Within LAK on r2SCAN geometries, an O atom (bonded to 2 In, 1 Ga and 1 Zn; 2.57 Å from the defect) at an O vacancy holding two H (charge +2; as one H on metal and a hydroxyl; the missing O was bonded to 3 In and 1 Zn; nearest metals Zn at 1.7 Å, In at 2.2 Å, In at 2.3 Å, In at 2.5 Å and Zn at 3.0 Å) in non-crystalline InGaZnO4 (remark: such values missed their lab check; a learned potential made the glass) is found to have a C_Q (e²qQ/h) of ¹⁷O of 3.58 MHz.
An ordered monolayer of the carboxylic acid C5H10O2 (R-COOH → RCOO* + ½ H2, R = butyl) on clean Ru(0001) single-crystal surface (molecules packed at 4.54 per nm², 2 to a cell) was studied in rev-vdW-DF2 (remark: not checked against measurements), where its monolayer formation energy per molecule from the uncoated substrate and the vapor (negative values favorable) equals -1.72 eV, its area-normalised energy of reaction between the uncoated substrate and the vapour (negative when exothermic) equals -7.8 eV/nm² and its work function of the surface without the monolayer equals 5.34 eV.
an isolated pair of neutral Sb and Xe atoms (lowest electronic state found, spin-unrestricted) was studied in scalar-relativistic r2SCAN, where its ⟨S²⟩ value at R = 1.4 Å equals 0.76, its ⟨S²⟩ value at R = 1.5 Å equals 0.76, its ⟨S²⟩ value at R = 1.6 Å equals 0.76, its ⟨S²⟩ value at R = 1.8 Å equals 0.76, its ⟨S²⟩ value at R = 2 Å equals 0.76 and its ⟨S²⟩ value at R = 2.2 Å equals 0.76.
Within ωB97M-V/SMD//B3LYP-D4, the first intermediate in the aqueous cleavage of the Si-Si bond of Si(OH)-Si across the dimer of a nine-atom cage cut from Si(100) and capped with H (a cluster model of silicon) by F⁻ (3 further explicit waters, etchant at 1 mol/L, associative path; at this point: adduct) is found to have a Si(central)–Si(leaving) Wiberg index of 0.89, an IAO atomic charge at the Si centre of 0.81 e, a leaving Si atom charge (IAO) of -0.03 e and a WBI of the newly formed Si–F bond of 0.34.
Within HSE06//r2SCAN+rVV10, the removal of one surface atom as HfCl4(g) on HCl-adsorbed aminated monoclinic HfO2(001) (7.6 HCl/nm² on a surface with 3.8 bridging NH2/nm² and 3.8 bridging OH/nm²) (surface area of 1.05 nm² per cell) (remark: not checked against measurements; a rebuilt layer, which a real surface needn't reach; an upper bound; the starting surface has a lower form) is found to have an energy of removal at the most favourable site found, using surface ligands where any are needed of 2.32 eV.
4-atom cobalt cluster on the (0001) surface of titanium (unreacted adsorbed state) was studied in r2SCAN+rVV10 (remark: this method missed its lab check; the slab's magnetism may be an artefact; its magnetic state differs between methods), where its energy of the heaped or upright form less the flat-lying form equals 1.58 eV.
Within ωB97X-D3(BJ), gaseous SiF2(OSiMe3) (name: difluoro(trimethylsiloxo)silicon) is found to have a central atom–ligand distance d(Si–F) of 1.596 Å, a central atom–ligand distance d(Si–O) of 1.605 Å, a F-Si-F angle (at the central atom) of 106 degrees, a smallest F-Si-O angle (at the central atom) of 109 degrees and a largest F-Si-O angle (at the central atom) of 110 degrees.
An In atom (with a share of the trapped electrons; neighbours O at 2.16, 2.17 and 2.20 Å; nearest metal In at 3.33 Å; 1.71 Å from the defect) at an O vacancy (charge 0; the missing O was bonded to 3 In; nearest metals In at 1.7 Å, In at 1.8 Å, In at 2.8 Å, In at 3.3 Å and In at 3.7 Å) in non-crystalline In-Zn oxide of metal composition In:Zn = 2:1 was studied in r²SCAN (remark: not checked against measurements; a learned potential made the glass; with the core hole its sign may differ), where its initial-state In 1s binding energy relative to the average for indium in the defect-free film equals 0.53 eV and its In 1s binding energy shift without final-state effects, relative to the same atom in the absence of the defect equals 0.28 eV.
a bilayer of α-In2Se3-type In2S3 (fourfold side down) on α-In2Se3-type In2S3 (fourfold side up) midway between AcBbA BaAcB and AcBbA CbBaC stacking (sites lettered from the bottom, anions in capitals) was studied in optB86b-vdW (remark: not checked against measurements; a layer's own planes slip at some shifts, so it may keep its form only by symmetry; sensitive to the choice of valence shells), where its energy relative to AcBbA BaAcB stacking equals 18.93 meV per unit cell and its d_int (distance between the layers' facing atomic planes) equals 3.117 Å.
Within rev-vdW-DF2, the reaction AlH(Me-amd)* → AlH* + Me-amd* on Al-terminated θ-CuAl2(001) (Me-amd: N,N'-dimethylacetamidinate) (remark: this method missed its lab check) is found to have a forward activation barrier from the adsorbed reactant of 0.54 eV.
the reaction MoH(Cp)* → MoH* + (Cp)* on Mo(321) was studied in harmonic transition-state theory on rev-vdW-DF2 (remark: this method missed its lab check on barriers; only an estimate, as no saddle converged), where its log10(k1/s⁻¹), forward step, T = 200 °C equals -1.5, its log10(k1/s⁻¹), forward step, T = 300 °C equals 1.1, its log10(k1/s⁻¹), forward step, T = 400 °C equals 2.8 and its log10 kb (s⁻¹ per site, unit coverages) at 300 °C equals -0.2.
Within r²SCAN, a Zn atom (bonded to 4 O; 3.74 Å from the defect) at an O vacancy (charge +2; the missing O was bonded to 2 In and 1 Zn; nearest metals Zn at 2.0 Å, In at 2.4 Å, In at 2.5 Å, In at 3.4 Å and In at 3.5 Å) in amorphous multicomponent oxide with In, Ga and Zn cations in a mole ratio of 5:1:3 (remark: such values missed their lab check; a learned potential made the glass; the sign means little, as η is near 1) is found to have a nuclear quadrupole coupling constant C_Q of ⁶⁷Zn of 20.4 MHz and a quadrupolar asymmetry parameter ηQ of 0.92.
Within rev-vdW-DF2, an ordered monolayer of the thiol C12H10S (R-SH → RS* + ½ H2, R = biphenyl-4-yl) on clean Ag(111) single-crystal surface (molecules packed at 4.63 per nm², 2 to a cell) (remark: this kind of calculation missed its lab check; without the metal adatoms that real thiolates bind; such tilts were far too large) is found to have a mean chain tilt from the substrate normal of 25 °.
Within HSE06, interstitial H in amorphous In-Zn oxide (In:Zn = 1:5) (150-atom sample no. 5, Fermi level at the conduction band minimum, against ½H2) (remark: a learned potential made the glass; the activation energy is too high, to judge by measurements) is found to have a formation plus migration energy for long-range diffusion, from the lowest-energy site, charge state +1 of 0.23 eV.
An In atom (neighbours O at 2.01, 2.07, 2.12, 2.19 and 2.32 Å; nearest metal In at 3.19 Å) in amorphous multicomponent oxide with In, Ga and Zn cations in a mole ratio of 2:2:1 (defect-free quenched configuration #7) was studied in r2SCAN ΔSCF (remark: not checked against measurements; a learned potential made the glass), where its indium 3d core-level binding energy minus its mean value in the film without defects equals 0.19 eV.
Within HSE06-D3(BJ)//r2SCAN+rVV10, gaseous Al(NMe2)3 (remark: only r2SCAN+rVV10 has a lab check's verdict) is found to have an E(dimer) − 2E(monomer), per dimer of -2.09 eV.
An O atom (bonded to N and Si of the surface; accepting 2 H bonds from N) of reacted atomic O (turned into H2NO (with NH2 from the slab, on Si)) on β-Si3N4(10-10) termination carrying 4.5 NH2 + 4.5 NH per nm² (θ = 0.76 nm⁻²) was studied in HSE06 ΔSCF on r2SCAN+rVV10 geometries (remark: not checked against measurements; other products may be lower), where its O 1s core-level shift with respect to O bound to 2 H atoms in gaseous H2O equals -3.03 eV.
Germanium diffusion via vacancies in cubic scandium trialuminide (Al3Sc) (space group #221) (substituting for Al, as a complex with a vacant Al site) was studied in PBEsol on r2SCAN geometries (remark: not checked against measurements; activation energies built on it missed their lab check), where its barrier to long-range 3D migration equals 1.14 eV and its energy of the highest solute–vacancy exchange transition state above the lowest-energy solute–vacancy pair equals 0.94 eV.
Off-center O on the Si site in orthorhombic titanium monosilicide (TiSi) (space group #62) was studied in r²SCAN (remark: not checked against measurements), where its formation energy above that of the most favorable O site, at the Ti-rich extreme where the formation energy of a native defect falls to zero equals 0.00 eV, its formation energy above that of the most favorable O site, at the Si-rich extreme where the formation energy of a native defect falls to zero equals 1.46 eV and its formation energy relative to the most stable O site, at the midpoint of the chemical potential range equals 0.00 eV.
Al on Ti's site next to N on O's site in anatase TiO2 (space group I41/amd) (in its lowest form at each charge) was studied in HSE06 (remark: the supercell may bias an open shell's anisotropy; not checked against measurements), where its (+4/+1) charge transition level above the VBM at -1.5% hydrostatic volume change equals 2.225 eV, its CTL (+4/+1) referenced to the valence band edge, -2% in-plane biaxial strain on (001) equals 2.241 eV and its CTL (+4/+1) from the valence band edge at -1% strain, [100] uniaxial loading, most favourable orientation equals 2.272 eV.
Within LDA, single-layer Ga2Se3 with an α-In2Se3-type structure (at +4% biaxial strain, in a form with sixfold metals and the middle anion centred (AbCaB), on the polar form's lattice) (remark: not checked against measurements) is found to have a ΔE relative to the polar phase of 510.84 meV per 5-atom cell.
Within r2SCAN+rVV10, a free-standing (100) film of 16 cation layers cut from tetragonal (P42/nmc) ZrO2 (indexed on a 3.6 × 3.6 × 5.2 Å cell, bare) (remark: not checked against measurements) is found to have an avg. bond length (cation layer no. 7 from the surface, top/bottom avg.) of 2.154 Å and an avg. bond length (cation layer no. 8 from the surface, top/bottom avg.) of 2.157 Å.
Within BEEF-vdW on rescaled rev-vdW-DF2 geometries, substitutional Sb on one Si site 1.9 Å below the Si-terminated PtSi(011) surface (indexed with b < a < c) (remark: the same calculation in rev-vdW-DF2 missed its lab check on pure metals; run without spin, though it may be magnetic; metastable, as the impurity lies lower away from the site) is found to have a substitution energy E_sub with SbH3 gas minus 3/2 H2 as the Sb reservoir and solid Si as the Si reservoir of -0.05 eV and an E_segr from a like site at 5.1 Å depth to this site (negative if exothermic) of -0.19 eV.
Within r2SCAN with HSE06 band edges + a hydrogenic model with r2SCAN's band mass, fluorine incorporated on the nitrogen sublattice (F_N) in orthorhombic tantalum(V) nitride (occupying 8f with 3 Ta neighbours at an average 2.01 Å) is found to have a (2+/+) thermodynamic transition level above the valence band edge of 2.26 eV, a (2+/+) thermodynamic transition level below the conduction band edge of 0.01 eV, a (+/0) thermodynamic transition level above the valence band edge of 2.27 eV and a (+/0) thermodynamic transition level below the conduction band edge of 0.00 eV.